Simulation summary

tetragonal ordered In0.5Al0.5N in I-42d, (1 1 0)-oriented surface
functional: r2SCAN meta-GGA
adsorption energy of intact H2 (r²SCAN): -0.14 eV

Sn3WO6 in C2/c, (110) surface
functional: r2SCAN+U
remark: perhaps lowered by a distortion
specific surface energy: 0.24 J/m2

orthorhombic CuSr2O3 in Immm
functional: r2SCAN meta-GGA
net magnetic moment μ: 0.00 Bohr magnetons per atom

alpha-SrSiO3, face: (0 0 1)
functional: r2SCAN, with faces that a learned potential relaxed and DFT didn't
formation energy of a 5 nm nanoparticle from MLIP-relaxed slabs (no DFT relaxation): -3.154 eV/atom

Ba3Sc4O9 in R-3m
functional: HSE06 hybrid DFT
calculated minimum vertical gap between the valence and conduction bands: 5.24 eV

trigonal InSiTe3 in P-31m, start: r²SCAN
functional: GW (G₀W₀@r2SCAN)
calculated band gap: 1.06 eV

tetragonal VZrGe in I4/mmm
functional: DFT (PBEsol)
mean atomic volume: 16.4 A^3/atom

orthorhombic MnZrGe in Pnma, (2 1 0)-oriented surface
functional: RPBE
DFT-RPBE adsorption energy E_ads of H: -0.84 eV
adsorption energy of OH calculated with the RPBE functional: -1.37 eV
RPBE-calculated ΔE_ads(H) − ΔE_ads(OH): 0.53 eV

triclinic Bi10Ca2O17 in P1, point defect Na_i
functional: r2SCAN+rVV10, against HSE06's band edges
donor ionization energy ΔE_D from the conduction band edge: 0.75 eV
energy of the defect's acceptor level (E_VBM = 0): 2.73 eV
deepest defect energy level (above the VBM or below the CBM, whichever is closer): 0.75 eV

hafnon (HfSiO4)
functional: r2SCAN meta-GGA
elongation ratio of the Wulff shape: 1.42
Wulff shape flatness: 1
largest {hkl} Wulff area fraction: 53 %
mean surface energy of the equilibrium morphology: 1.408 J/m2
formation energy at a particle size of 5 nm: -3.324 eV/atom
degree of sphericity of the equilibrium crystal habit: 0.90

tetragonal Ga2MgSiN4 in I-42m
functional: r2SCAN+rVV10
hole polaron level above the VBM: 0.68 eV
stabilisation energy of the self-trapped hole relative to the delocalised hole: 0.10 eV

cubic Ag3AsSe4 in P-43m, (1 1 0)-oriented surface, slab: large
functional: RPBE
remark: relaxed again to a volume 8% larger than its try's
DFT-RPBE adsorption energy E_ads of Cl: 0.47 eV

tetragonal SnZnMgO4 in P4_322, carriers: electrons
functional: HSE06 hybrid DFT
HSE06 electron effective mass along the lightest direction: 0.31 mₑ
effective mass m* of electrons along the axis of largest mass from the HSE06 hybrid functional: 0.32 mₑ
assured HSE06 electron DOS effective mass: 0.30 mₑ
n-type Fermi surface complexity factor N_v*K* from HSE06: 1
assured n-type complexity factor calculated with the HSE06 hybrid functional: 1
minimum same-k energy spacing from the lowest conduction band to the next near the conduction band minimum in HSE06: 2.43 eV

monoclinic HgAg2SiTe3Se in Cm
functional: r2SCAN+rVV10
enthalpy of formation: -0.14 eV/atom

AlIr2O6 in P321, neutral O vacancy, O-rich
functional: r2SCAN meta-GGA
formation energy: 3.90 eV

YSc4Zr in Amm2, (100) surface
functional: r2SCAN meta-GGA
specific surface energy: 1.26 J/m2

orthorhombic Cd3PdBa3 in Imm2, (0 0 1)-oriented surface
functional: r2SCAN meta-GGA
specific surface energy: 0.29 J/m2

cubic TlSc3B in Pm-3m, (1 1 0)-oriented surface
functional: r2SCAN meta-GGA
specific surface energy: 1.54 J/m2

O'3-NiNaO2 in C2/m
functional: HSE06 (on a learned potential's structures, which DFT didn't relax again where its forces were small, with any size correction from that potential's own relaxations, and in HSE06's lattice)
remark: here with no correction for the supercell's size
lowest barrier to long-range interstitial Cu migration with the HSE06 hybrid functional: 0.007 eV

monoclinic GaAgTeSe in Cc
functional: HSE06 hybrid DFT
calculated band gap: 1.30 eV

rhombohedral ScBi3O6 in R-3, point defect Na_i
functional: the study of a defect (r2SCAN, against HSE06's band edges)
interstitial formation energy at mid-gap (elemental reference): -0.64 eV

orthorhombic CrOF in Pmmn
functional: r2SCAN+rVV10
sliding barrier ΔE_slide: 14.12 meV/Å^2

NiRuGa2 in P4/mmm, (111) surface
functional: RPBE
adsorption energy of intact H2S (RPBE): -0.46 eV

tetragonal MoIn2O6 in P4_2/mnm
functional: HSE06 hybrid DFT
smallest HSE06 direct gap between the first and second conduction bands near the band edge (up to 5 eV): 1.26 eV